Within HISS+SOC, Ga2S2Te in I41md is found to have a theoretical VBM–CBM gap of 3.3 eV.